- Sn2SiS4 (space group P21/c): r²SCAN+rVV10 bulk elastic modulus 17 GPa
- CeYTe6 (space group Amm2): r²SCAN+rVV10 PDOS(E$_{F}$) of cerium 5d orbitals per eV per atom of Ce 0.052, PDOS(E$_{F}$) of cerium 4f orbitals per eV per atom of Ce 1.23, PDOS(E$_{F}$) of yttrium 4d orbitals per eV per atom of Y 0.030, PDOS(E$_{F}$) of tellurium 5s orbitals per eV per atom of Te 0.014, PDOS(E$_{F}$) of tellurium 5p orbitals per eV per atom of Te 0.19
- C14H10CdN6O6 (space group C2/c): r²SCAN+rVV10 zz component of the Cd electric-field-gradient tensor in its principal axis system -3.37 ×10²¹ V/m², asymmetry parameter of the electric field gradient at Cd 0.51
- RaAl$_{2}$Sb$_{2}$O$_{7}$ (space group R32, No. 155): r2SCAN meta-GGA enthalpy of formation -2.53 eV per atom
- LiCaPuO5 (space group C2/c): r²SCAN+U largest local spin moment inside an integration sphere 1.11 Bohr magnetons, mean spin splitting ⟨ΔE$_{s}$⟩ of the filled bands (topmost 1 eV) 0.031 eV, mean spin-splitting energy over the first 1 eV of the unoccupied bands 0.011 eV, energy of the lowest competing magnetic order relative to the lowest altermagnetic order -0.2 meV per magnetic atom
- K2PaUS6 (space group P4/mmm): r²SCAN+rVV10 minimum uranium–sulfur bond distance d$_{min}$ 2.59 angstrom, minimum protactinium–sulfur bond distance d$_{min}$ 2.60 angstrom, minimum potassium–sulfur bond distance d$_{min}$ 3.67 angstrom
- C$_{19}$H$_{24}$N$_{4}$O$_{2}$ (space group P1, No. 1): r²SCAN+rVV10 shifted to the HSE06 gap principal refractive index at 589 nm (45° from a) 1.60, principal refractive index at 589 nm (29° from b) 1.77, principal refractive index at 589 nm (axis inclined 50° to c) 1.84
- zirconium dialuminide (space group P6$_{3}$/mmc, No. 194): r2SCAN meta-GGA average net Bader charge per Zr atom 0.95 e, average net Bader charge per Al atom -0.47 e
- TaNbMo2 (space group P4/mmm): r2SCAN meta-GGA PDOS(E$_{F}$) of tantalum 5d orbitals per eV per atom of Ta 0.35, PDOS(E$_{F}$) of niobium 4d orbitals per eV per atom of Nb 0.36, PDOS(E$_{F}$) of molybdenum 4d orbitals per eV per atom of Mo 0.53
- RaNiAtO$_{6}$ (space group C2, No. 5): HSE06 hybrid DFT computed E$_{gap}$ 2.12 eV
- CaPtSn$_{2}$ (space group Cmcm, No. 63): r2SCAN meta-GGA g(E$_{F}$) 0.29 per eV per atom
- Zn$_{4}$GaAl (space group F-43m, No. 216): r2SCAN meta-GGA per-atom electron population of the occupied Zn(3d) states 10, band center ε_3d − E$_{F}$ of occupied Zn states -8.21 eV, per-atom electron population of the occupied Ga(4s) states 1.6, band center ε_4s − E$_{F}$ of occupied Ga states -5.59 eV, per-atom electron population of the occupied Ga(4p) states 2.7, band center ε_4p − E$_{F}$ of occupied Ga states -4.22 eV
- Ba$_{3}$Pd$_{2}$Ag$_{4}$ (space group C2/m, No. 12): r2SCAN meta-GGA PDOS(E$_{F}$) of barium 5d orbitals per eV per atom of Ba 0.45, PDOS(E$_{F}$) of palladium 4d orbitals per eV per atom of Pd 0.14, PDOS(E$_{F}$) of silver 4d orbitals per eV per atom of Ag 0.031
- orthorhombic HoCo2In (space group No. 51): r2SCAN meta-GGA per-atom electron population of the occupied Ho(5d) states 2.3, band center ε_5d − E$_{F}$ of occupied Ho states -2.53 eV, per-atom electron population of the occupied Co(3d) states 7.7, band center ε_3d − E$_{F}$ of occupied Co states -2.75 eV, per-atom electron population of the occupied In(5s) states 1.2, band center ε_5s − E$_{F}$ of occupied In states -6.25 eV
- MgZr2Pd3 (space group P4/mmm): r2SCAN meta-GGA shear modulus 25.7 GPa, tensile modulus 71.8 GPa, Poisson coefficient 0.40, D$_{calc}$ 8.19 g/cm³, hydrostatic bulk modulus 116 GPa, universal elastic anisotropy (A$_{U}$) 3.0
- La$_{2}$CdB$_{10}$O$_{19}$ (space group C2, No. 5): r2SCAN meta-GGA VB1–VB2 splitting 0.00 eV
- RbHg$_{2}$AlSe$_{4}$ (space group I222, No. 23): r²SCAN+rVV10 formation energy relative to the convex hull 23 meV atom⁻¹, cohesive energy 2.89 eV per atom, D$_{calc}$ 5.82 g/cm³, ΔH$_{f}$ (incl. SOC) -0.786 eV per atom
- Ra$_{2}$PoF$_{8}$ (space group Imm2, No. 44): r2SCAN meta-GGA average volume per atom 16.1 Å³ per atom
- Cu$_{3}$InO$_{6}$ (space group Cmmm, No. 65): r2SCAN meta-GGA elastic tensor component C$_{11}$ 341 GPa, elastic tensor component C$_{12}$ 140 GPa, elastic tensor component C$_{13}$ 117 GPa, elastic tensor component C$_{22}$ 364 GPa, elastic tensor component C$_{23}$ 125 GPa, elastic tensor component C$_{33}$ 264 GPa
- ScHfFeNi (space group P4mm, No. 99): r2SCAN meta-GGA zz component of the Sc electric-field-gradient tensor in its principal axis system -0.49 ×10²¹ V/m², asymmetry parameter of the electric field gradient at Sc 0.83, absolute value of the nuclear quadrupole coupling constant of scandium 2.60 MHz, highest nuclear quadrupole resonance frequency of scandium 0.515 MHz, zz component of the Hf electric-field-gradient tensor in its principal axis system 7.09 ×10²¹ V/m², asymmetry parameter of the electric field gradient at Hf 0.37
- BaAg$_{2}$Br$_{4}$ (space group I-42d, No. 122): r²SCAN+SOC spin splitting of the valence band 0.00 meV, conduction-electron spin splitting 0.00 meV
- V$_{3}$C$_{2}$P (space group P6$_{3}$/mmc, No. 194): r2SCAN meta-GGA ρλ figure of merit along the worst transport axis 9.36 ×10⁻¹⁶ Ω m²
- V$_{2}$Ni$_{9}$Sb (space group P4/mmm, No. 123): r2SCAN meta-GGA d ln μ/d ln V of the magnetic moment μ 4.27, hydrostatic bulk modulus 210 GPa
- MgN$_{2}$I$_{2}$ (space group C2/m, No. 12): HSE06 hybrid DFT computed E$_{gap}$ 4.56 eV
- AgAlBr$_{2}$Cl$_{2}$ (space group P1, No. 1): r²SCAN+rVV10 shifted to the HSE06 gap refractive index n (λ → ∞) 1.76, optical dielectric constant 3.11, real part of the complex refractive index at 589 nm 1.79, long-wavelength Δn 0.037, birefringence at 589 nm 0.041, ν$_{d}$ 37
- Ba2CuAu6Si (space group R-3m): r2SCAN meta-GGA average net Bader charge per Ba atom 1.40 e, average net Bader charge per Cu atom 0.21 e, average net Bader charge per Au atom -0.70 e, average net Bader charge per Si atom 1.17 e
- YTiSbO$_{6}$ (space group P312, No. 149): r2SCAN meta-GGA average net Bader charge per Y atom 2.36 e, average net Bader charge per Ti atom 2.36 e, average net Bader charge per Sb atom 3.08 e, average net Bader charge per O atom -1.30 e
- Fr$_{2}$CrBr$_{4}$ (space group I4/mmm, No. 139): r²SCAN+U+rVV10 Fermi-level DOS including spin-orbit effects 0.10 per eV per atom
- Sr$_{2}$Pt$_{4}$SbAs$_{3}$ (space group P-4m2, No. 115): r2SCAN meta-GGA unscreened Drude plasma frequency ħω_p 3.94 eV, lowest principal unscreened plasma frequency 2.67 eV, lowest plasmon energy ħω_pl 14.48 eV, LSPR quality factor −ε′/ε″ (λ = 633 nm) 0.27, α$_{s}$ (opaque sample) 44 %, daylight transmission at 10 nm thickness 40 %
- SrPdInGa (space group R3m, No. 160): r2SCAN meta-GGA per-atom electron population of the occupied Ga(4s) states 1.3, band center ε_4s − E$_{F}$ of occupied Ga states -6.33 eV, per-atom electron population of the occupied Ga(4p) states 2.4, band center ε_4p − E$_{F}$ of occupied Ga states -2.55 eV
- BaAg$_{6}$Sb$_{2}$ (space group P4/mmm, No. 123), Mössbauer signal from 121Sb nuclei: r2SCAN meta-GGA antimony isomer shift referenced to InSb -0.12 mm/s, e²qQ for Sb -10.98 mm/s, zz component of the Sb electric-field-gradient tensor in its principal axis system 25.1 ×10²¹ V/m², asymmetry parameter of the electric field gradient at Sb 0.00
- LaY$_{2}$Mg$_{3}$Ir$_{2}$Pd (space group Amm2, No. 38): r2SCAN meta-GGA average volume per atom 21.4 Å³ per atom